Simulation summary

Formula; Symmetry; Case; Method; Remark; Result
adsorbed CH3CCHCCH2 on Al/Co-terminated CoAl(110); -; -; rev-vdW-DF2; -; "net Bader charge on the adsorbate -1.32 e; work function change on adsorption (one adsorbate per 0.91 nm²) -0.61 eV; highest harmonic wavenumber of the adsorbate 3009 cm-1"
clean monoclinic ZrO2(-111); -; ordered monolayer of the sulfonic acid C8H18O3S (R-SO3H → RSO3* + H*, R = octyl, H* on a surface anion); rev-vdW-DF2; this kind of calculation missed its lab check; packing density with the lowest energy per molecule (out of 2.25 and 4.51) 2.25 molecules/nm²
H-transfer step from adsorbed CH3N(CH2)CH3 to the Ru(0001) surface, CH3N(CH2)CH3* → CH3N(CH)CH3* + H*; -; -; rev-vdW-DF2; this method missed its lab check; activation barrier from the adsorbed reactant 0.34 eV
quartz (SiO2); P3_221; substitutional Ir impurity at the Si site, total spin moment of 3 μB in the 0 charge state and 2 μB in the -1 charge state, with a metastable structure in the -1 charge state; r2SCAN meta-GGA; such values missed their lab check; "relaxation energy (charge 0, from the geometry of charge -1) 1.03 eV; Huang Rhys factor (charge 0, from the geometry of charge -1) 42; effective phonon energy (charge 0, along the 0/-1 configuration coordinate) 18 meV; relaxation energy (charge -1, from the geometry of charge 0) 0.99 eV; Huang Rhys factor (charge -1, from the geometry of charge 0) 36; effective phonon energy (charge -1, along the 0/-1 configuration coordinate) 20 meV"
mono-H-terminated Si(100)-(2×1) (one H bonded to each dimer atom); -; etch step (*Si)2(*SiH)SiH + Cl2(g) → (*Si)2SiHCl + *SiHCl (Cl2 breaking the Si-Si dimer bond), A = 1.18 nm² per surface cell; transition-state theory on r2SCAN+rVV10; "this method missed its lab check on barriers; a lower path may exist"; "log10 of the rate of crossing the barrier in s⁻¹ (from the gas at 1 Torr, per free site, 25 °C) 0.7; log10 of the rate of crossing the barrier in s⁻¹ (from the gas at 1 Torr, per free site, 250 °C) 1.7; log10 of the rate of crossing the barrier in s⁻¹ (from the gas at 1 Torr, per free site, 600 °C) 2.3; log10 of the rate constant of crossing the barrier in s⁻¹ (from the adsorbed state, 25 °C) 7.1; log10 of the rate constant of crossing the barrier in s⁻¹ (from the adsorbed state, 250 °C) 9.3"
Ta4N3; I4/mmm; Cu migration by the vacancy mechanism, an ordered alloy, on Ta's site, paired with a vacancy of Ta, rich limits set by the pure elements or spontaneous vacancies, ignoring other compounds; RPBE on r2SCAN geometries; "the same calculation in r2SCAN missed its lab check; diffusion in real samples may be far faster"; "activation energy of diffusion with equilibrium vacancies (Ta-rich) 3.85 eV; activation energy of diffusion with equilibrium vacancies (N-rich) 3.76 eV"
amorphous InGaZnO4; -; Zn atom (bonded to 4 O at 1.85 to 2.40 Å), defect-free, quenched sample 2; LAK on r2SCAN geometries; "such values missed their lab check; a learned potential made the glass"; quadrupole coupling C_Q of ⁶⁷Zn 43.8 MHz
HfO2/SiO2/Si0.75Ge0.25(001) (channel strained to Si); -; "Si dangling bond (backed by one Ge, one O and one Si) with P in place of the Si (charge 0; 0.5 Å into the Si0.75Ge0.25 from the Si0.75Ge0.25/SiO2 interface at the channel's upper face; nearest its centre are P at 0.0 Å, O at 1.7 Å and Si at 2.3 Å) in a stack"; PBEsol on HSE06 geometries; "atoms' shifts narrowly missed their lab check; one small model of the interface; the alloy is an ordered stand-in"; "initial-state O 1s binding-energy shift caused by the defect (one atom 1.7 Å from the defect's centre) 0.32 eV; initial-state Si 2p binding-energy shift caused by the defect (one atom 2.3 Å from the defect's centre) 0.26 eV; initial-state Ge 2p binding-energy shift caused by the defect (one atom 2.3 Å from the defect's centre) 0.19 eV; initial-state O 1s binding-energy shift caused by the defect (one atom 3.0 Å from the defect's centre) -0.06 eV; initial-state Si 2p binding-energy shift caused by the defect (one atom 3.2 Å from the defect's centre) 0.06 eV; initial-state O 1s binding-energy shift caused by the defect (one atom 3.3 Å from the defect's centre) -0.05 eV"
reaction Mo(N(CH3)2)* → Mo* + N(CH3)2* on Si-terminated hexagonal MoSi2(10-11); -; -; rev-vdW-DF2; "this method missed its lab check; the saddle has no imaginary mode on a rigid slab"; activation barrier from the adsorbed reactant 0.83 eV
gaseous SbHF2; -; name: difluorohydridoantimony; ωB97M-V without VV10//ωB97X-D3(BJ); not checked against measurements; mean static electronic polarizability 5.83 Å³
H-transfer step from adsorbed CoH(PF3) to the Co(0001) surface, CoH(PF3)* → Co(PF3)* + H*; -; -; harmonic transition-state theory on optB88-vdW//rev-vdW-DF2; "the same calculation in rev-vdW-DF2 missed its lab check on barriers; a bond is so stretched that an adsorbate may be little more than its pieces; a ligand is bound by another atom than usual"; log10 of the backward rate constant in s⁻¹ (300 °C, per site at unit coverages) 11.4
Nb6Zn7; R-3m; -; rev-vdW-DF2; not checked against measurements; formation energy -0.14 eV/atom